Calculated properties

HSE run on theta-alumina, V_Al defect, charge -2, spin 1/2, on the Al site with 4 O at a mean 1.77 Å, about Cs symmetry, nucleus: O with 4 Al at 1.80 to 2.07 Å, 2.62 Å from the atom with the most spin, mean of 2 alike finished: site-projected net spin of p character (PAW sphere) = 0.027 electrons
HSE run on m-hafnium oxide, N_O–Fᵢ, charge -1, spin 1/2, on the O site with 3 Hf at a mean 2.08 Å, about C1 symmetry, nucleus: O with 4 Hf at 2.12 to 2.29 Å, 2.65 Å from the atom with the most spin (remark: this charge is never the stable one) finished: site-projected net spin of p character (PAW sphere) = 0.017 electrons
HSE run on magnesium oxide, B_Mg defect, charge 0, spin 1/2, about C3v symmetry, nucleus: O with 6 Mg at 2.04 to 2.13 Å, 4.18 Å from the atom with the most spin, mean of 6 alike finished: site-projected net spin of p character (PAW sphere) = 0.001 electrons
HSE run on alpha-quartz SiO2 in P3221, P on Si's site next to interstitial F, charge +1, spin 1/2, about C1 symmetry, nucleus: O with 2 Si at 1.63 to 1.65 Å, 2.18 Å from the atom with the most spin (remark: HSE06, which gave the structure, may spread the hole too far) finished: site-projected net spin of p character (PAW sphere) = 0.160 electrons
HSE run on β-silicon nitride, Feᵢ defect, charge -2, spin 1, about Cs symmetry, nucleus: N with 3 Si at 1.75 to 1.79 Å, 2.45 Å from the atom with the most spin finished: site-projected net spin of p character (PAW sphere) = 0.003 electrons
HSE run on β-gallium oxide in No. 12, Nᵢ defect, charge 0, spin 1/2, about C1 symmetry, nucleus: O with 3 Ga at 1.83 to 1.94 Å, 2.88 Å from the atom with the most spin finished: site-projected net spin of p character (PAW sphere) = 0.009 electrons
HSE run on silicon, N_Si–Oᵢ, charge 0, spin 1/2, about C1 symmetry, nucleus: N with 3 Si at 1.79 to 1.85 Å, part of the defect, 3.21 Å from the atom with the most spin finished: site-projected net spin of p character (PAW sphere) = 0.022 electrons
HSE run on ordered Hf₀.₅Zr₀.₅O₂ in No. 7, Oᵢ defect, polar orthorhombic phase, Hf and Zr in alternate (001) planes, charge +1, spin 1/2, about C1 symmetry, nucleus: O with 2 Zr at 2.13 to 2.32 Å and 2 Hf at 2.15 to 2.23 Å, 2.57 Å from the atom with the most spin (remark: this charge is never the stable one) finished: site-projected net spin of p character (PAW sphere) = 0.012 electrons
HSE run on IGZO in No. 10, Al_Zn–V_Zn, Ga and Zn ordered in rows, charge 0, spin 1/2, about C1 symmetry, nucleus: O with 3 In at 2.10 Å, 3.1 Å from the atom with the most spin (remark: this charge is never the stable one) finished: site-projected net spin of p character (PAW sphere) = 0.028 electrons
HSE run on BN in F-43m, vacancy of B next to a vacancy of N, charge -1, spin 1/2, about Cs symmetry, nucleus: N with 4 B at 1.56 to 1.59 Å, 2.45 Å from the atom with the most spin, mean of 2 alike finished: site-projected net spin of p character (PAW sphere) = 0.029 electrons
HSE run on wurtzite GaN in P63mc, Ge on Ga's site next to a vacancy of Ga, charge 0, spin 1, about C1 symmetry, nucleus: N with 3 Ga at 1.92 to 1.93 Å, 3.6 Å from the atom with the most spin finished: site-projected net spin of p character (PAW sphere) = 0.536 electrons
HSE run on rutile germanium dioxide, F_O–V_Ge, charge -2, spin 1/2, about Cs symmetry, nucleus: O with 3 Ge at 1.87 to 1.92 Å, 2.65 Å from the atom with the most spin, mean of 2 alike finished: site-projected net spin of p character (PAW sphere) = 0.015 electrons
HSE run on zinc oxide, N_O defect, charge +1, spin 1, about C1 symmetry, nucleus: O with 4 Zn at 1.96 to 1.99 Å, 3.12 Å from the atom with the most spin (remark: this charge is never the stable one) finished: site-projected net spin of p character (PAW sphere) = 0.035 electrons
HSE run on cubic Y2O3 in Ia-3, N on O's site, charge +3, spin 1, about C1 symmetry, nucleus: O with 4 Y at 2.28 to 2.31 Å, 2.88 Å from the atom with the most spin (remark: this charge is never the stable one) finished: site-projected net spin of p character (PAW sphere) = 0.027 electrons
HSE run on diamond (carbon), O_C defect, charge -1, spin 1/2, about Cs symmetry, nucleus: O with 2 C at 1.39 Å, part of the defect, 2.03 Å from the atom with the most spin finished: site-projected net spin of p character (PAW sphere) = 0.077 electrons
HSE run on disilicon dinitride oxide in No. 36, V_Si defect, charge -1, spin 1/2, about C1 symmetry, nucleus: O with 2 Si at 1.63 to 1.81 Å, 3.05 Å from the atom with the most spin (remark: this charge is never the stable one) finished: site-projected net spin of p character (PAW sphere) = 0.009 electrons
HSE run on aluminum nitride, C_N defect, charge +2, spin 1/2, about Cs symmetry, nucleus: N with 1 C at 1.59 Å and 3 Al at 1.81 to 2.01 Å, 1.59 Å from the atom with the most spin (remark: this charge is never the stable one; the ground state is unsure) finished: site-projected net spin of p character (PAW sphere) = 0.057 electrons
HSE run on bixbyite indium oxide in No. 206, Ti_In–Oᵢ, charge 0, spin 1/2, on the In site with 6 O at a mean 2.19 Å, about C1 symmetry, nucleus: O with 1 Ti at 1.85 Å, 1 O at 2.04 Å and 1 In at 2.15 Å, part of the defect and with the most spin (remark: this charge is never the stable one) finished: site-projected net spin of p character (PAW sphere) = 0.466 electrons